Simulation summary

harmonic transition-state theory on RPBE//rev-vdW-DF2 gives the chlorination of Al(CH3)3* to Al(CH3)3Cl* by adsorbed scandocene chloride leaving Cp2Sc* on the Al/Sc-terminated (111) face of Al3Sc (remark: an adsorbate has partly split; a lower path, on which other bonds change too, may exist; only an estimate, as no saddle converged) a log10 of the backward rate constant in site⁻¹ s⁻¹ at 300 °C and unit coverages of 12.0.
harmonic transition-state theory on optB88-vdW//rev-vdW-DF2 predicts that the reaction Mo((CH3)3CNH)(NH)* → Mo((CH3)3CN)(NH)* + H* on Mo/N-terminated β-Mo2N(001) (remark: the same calculation in rev-vdW-DF2 missed its lab check on barriers; the program warned about an electronic state; the barrier may be too low, as DFT didn't follow the whole path) has a log10 of the backward rate constant in site⁻¹ s⁻¹ at 300 °C and unit coverages of 2.0.
harmonic transition-state theory on RPBE//rev-vdW-DF2 gives the dissociation of adsorbed SiHF2 into adsorbed SiF2 and H on Ru(0001) a log10 of the backward rate constant in site⁻¹ s⁻¹ at 300 °C and unit coverages of 12.5.
harmonic transition-state theory on optB88-vdW//rev-vdW-DF2 predicts that HCO(ad) → CH(ad) + O(ad) on Co/Si-terminated CoSi(100) precovered with 13.7 × 10¹⁴ Si atoms/cm² (surface cell area 1.17 nm²) (remark: the same calculation in rev-vdW-DF2 missed its lab check on clean surfaces' barriers; the barrier may be far too high, as the path may not begin at the reactant's lowest pose) has a log10 of the backward rate constant in site⁻¹ s⁻¹ at 300 °C and unit coverages of -8.3.
harmonic transition-state theory on optB88-vdW//rev-vdW-DF2 gives *Al(Me-amd)I → *Al(Me-amd) + *I on CoAl(110) (Al/Co termination) (Me-amd: N,N'-dimethylacetamidinate) (remark: the same calculation in rev-vdW-DF2 missed its lab check on barriers) a log10 of the backward rate constant in site⁻¹ s⁻¹ at 300 °C and unit coverages of 10.7.
harmonic transition-state theory on rev-vdW-DF2 predicts that SiI3N(C(CH3)(NCH3))(CH3)(a) fragmentation to SiI2N(C(CH3)(NCH3))(CH3)(a) + I(a) on (111)-oriented CoSi2 with a terminating layer of Si (remark: this method missed its lab check on barriers) has a log10 of the backward rate constant in site⁻¹ s⁻¹ at 300 °C and unit coverages of -8.4 and a log₁₀ of the surface reaction probability per collision from the gas phase at 300 °C of -3.4.
harmonic transition-state theory on RPBE//rev-vdW-DF2 predicts that CHCHCHCC* → C2H2* + CHCC* on Si-terminated NbSi2(10-12) (remark: the surface itself rearranges; the barrier may be far too high, as the path may not begin at the reactant's lowest pose) has a log10 of the backward rate constant in site⁻¹ s⁻¹ at 300 °C and unit coverages of 0.1.
harmonic transition-state theory on rev-vdW-DF2 predicts that the dissociation of adsorbed AlHF into adsorbed AlH and F on Ir(111) (remark: this method missed its lab check on barriers) has a log10 of the backward rate constant in site⁻¹ s⁻¹ at 300 °C and unit coverages of 12.9.
harmonic transition-state theory on RPBE//rev-vdW-DF2 predicts that the step Al(acac)I2_ads → AlI2_ads + acac_ads on the Al/Ni-terminated NiAl(110) slab (acac: acetylacetonate) (remark: the path may rise further; only an estimate, as no saddle converged; further bonds break past the saddle) has a log10 of the backward rate constant in site⁻¹ s⁻¹ at 300 °C and unit coverages of -0.5 and a log₁₀ of the surface reaction probability per collision from the gas phase at 300 °C of -23.6.
harmonic transition-state theory on RPBE//rev-vdW-DF2 gives the reaction Mo(CH3C(CH2)(CH3)N)((CH3)3CN)(N(CH3)2)2* → Mo((CH3)3CN)(N(CH3)2)2* + CH3C(CH2)(CH3)N* on Si-terminated tetragonal MoSi2(112) (remark: the surface itself rearranges; the barrier may be far too high, as the path may not begin at the reactant's lowest pose) a log10 of the backward rate constant in site⁻¹ s⁻¹ at 300 °C and unit coverages of -19.3.
harmonic transition-state theory on RPBE//rev-vdW-DF2 predicts that the RhCl(PF3)2 + AlI2 → Rh(PF3)2 + AlClI2 reaction with all species adsorbed on Al/Rh-terminated RhAl(110) (remark: a pose with a barely broken bond is lower; only an estimate, as no saddle converged) has a log10 of the backward rate constant in site⁻¹ s⁻¹ at 300 °C and unit coverages of 5.8.
harmonic transition-state theory on rev-vdW-DF2 gives SiHBr(a) → SiBr(a) + H(a) on the Si-terminated (112) face of the tetragonal polymorph of WSi2 (remark: this method missed its lab check on barriers; the barrier may be too low, as DFT didn't follow the whole path) a log10 of the backward rate constant in site⁻¹ s⁻¹ at 300 °C and unit coverages of 6.6.
harmonic transition-state theory on RPBE//rev-vdW-DF2 predicts that the dissociation of adsorbed MoO(CH3)Cl2 into adsorbed MoO(CH3)Cl and Cl on Mo(110) has a log10 of the backward rate constant in site⁻¹ s⁻¹ at 300 °C and unit coverages of 8.3.
harmonic transition-state theory on RPBE//rev-vdW-DF2 predicts that SiHBr3* → SiBr3* + H* on the Si-terminated Mo3Si(110) surface (remark: the barrier may be too low, as DFT didn't follow the whole path; it probably has a faster way to split) has a log10 of the backward rate constant in site⁻¹ s⁻¹ at 300 °C and unit coverages of 1.3 and a log₁₀ of the surface reaction probability per collision from the gas phase at 300 °C of -10.9.
harmonic transition-state theory on r2SCAN+rVV10//rev-vdW-DF2 gives the NH* + O* → OH* + N* step on the Al-terminated (100) facet of RuAl (remark: the same calculation in rev-vdW-DF2 missed its lab check on barriers) a log10 of the backward rate constant in site⁻¹ s⁻¹ at 300 °C and unit coverages of 9.5.
harmonic transition-state theory on optB88-vdW//rev-vdW-DF2 gives the Al(CH3)2Cl + TiF4 → Al(CH3)2ClF + TiF3 reaction with all species adsorbed on Al-terminated Al3Ti(110) (remark: the same calculation in rev-vdW-DF2 missed its lab check on barriers; only an estimate, as no saddle converged) a log10 of the backward rate constant in site⁻¹ s⁻¹ at 300 °C and unit coverages of 3.5.
harmonic transition-state theory on optB88-vdW//rev-vdW-DF2 gives the reaction Ti(CH3)Cl3* + SiI3* → Ti(CH3)Cl2* + SiClI3* on the Si-terminated C54-TiSi2(111) surface (remark: the same calculation in rev-vdW-DF2 missed its lab check on barriers; a pose that displaces a surface atom is lower; close to its periodic image, so may depend on the cell's size; further bonds break past the saddle) a log10 of the backward rate constant in site⁻¹ s⁻¹ at 300 °C and unit coverages of 13.1.
harmonic transition-state theory on RPBE//rev-vdW-DF2 predicts that the reaction HF* → F* + H* on Al-terminated θ-CuAl2(001) precovered with 10.9 F per nm² (1.46 nm² cell) (remark: the surface itself rearranges; the layer has a lower arrangement that the search missed; the barrier may be too high, as the path starts above the reactants' lowest state; counts from the reactant's rearranged layer; the top may be too high, as its layer is in a higher form than the reactant's; the search may have missed a lower arrangement of the layer; may include a further rebuilding of the surface; the saddle is mainly another motion than the bond's breaking) has a log10 of the backward rate constant in site⁻¹ s⁻¹ at 300 °C and unit coverages of -7.7.
harmonic transition-state theory on r2SCAN+rVV10//rev-vdW-DF2 predicts that the reaction Hf(NH2)Br* → Hf(HBr)(NH)* on Hf/N-terminated HfN(100) (remark: the same calculation in rev-vdW-DF2 missed its lab check on barriers; the program warned about an electronic state; a pose with a barely broken bond is lower; probably too high; only an estimate, as no saddle converged) has a log10 k_r (s⁻¹) for the reverse reaction at 300 °C of 13.1.
harmonic transition-state theory on r2SCAN+rVV10//rev-vdW-DF2 gives NH3* + I* → NH2* + HI* on the Si-terminated TiSi(210) surface (b < c < a) (remark: the same calculation in rev-vdW-DF2 missed its lab check on barriers) a log10 of the backward rate constant in site⁻¹ s⁻¹ at 300 °C and unit coverages of 10.7.
harmonic transition-state theory on rev-vdW-DF2 predicts that the elementary step AlH3F* → AlH3* + F* on the Al-terminated (110) surface of γ-TiAl (remark: this method missed its lab check on barriers; the barrier may be far too high, as the path may not begin at the reactant's lowest pose) has a log10 of the backward rate constant in site⁻¹ s⁻¹ at 300 °C and unit coverages of 9.7.
harmonic transition-state theory on optB88-vdW//rev-vdW-DF2 predicts that the loss of one I atom from adsorbed SiH3I to the Si/Ti-terminated Ti5Si3(0001) surface, leaving SiH3* and I* (remark: the same calculation in rev-vdW-DF2 missed its lab check on barriers; the program warned about an electronic state; it probably has a faster way to split) has a log10 of the backward rate constant in site⁻¹ s⁻¹ at 300 °C and unit coverages of -4.3 and a log₁₀ of the surface reaction probability per collision from the gas phase at 300 °C of 0.0.
harmonic transition-state theory on optB88-vdW//rev-vdW-DF2 predicts that the reaction Pt(CH3)(Cp)* → Pt(Cp)* + CH3* on Si-terminated PtSi(011) (axes b < a < c) (remark: the same calculation in rev-vdW-DF2 missed its lab check on barriers; the saddle is mainly another motion than the bond's breaking) has a log10 of the backward rate constant in site⁻¹ s⁻¹ at 300 °C and unit coverages of -0.8.
harmonic transition-state theory on RPBE//rev-vdW-DF2 predicts that HCl* dissociation into Cl* and H* on N-covered Rh(111) (6.0 N atoms nm⁻²) (surface cell area 1.01 nm²) (remark: the layer rearranges into a lower form than its reference; the layer has a lower arrangement that the search missed) has a log10 of the backward rate constant in site⁻¹ s⁻¹ at 300 °C and unit coverages of 9.2.